gas-phase reaction AsH2Ph → AsH2 + Ph
functional: PBE0-D3(BJ)
remark: not checked against measurements
bond-breaking enthalpy at 298 K: 299.3 kJ mol⁻¹
entropy of reaction at 298 K and 1 bar: 161 J/(mol K)

gas-phase reaction InMe2(iPr) → InMe2 + iPr
functional: ωB97M(2)//PBE0-D3(BJ)
remark: not checked against measurements
bond-breaking enthalpy at 298 K: 230.4 kJ mol⁻¹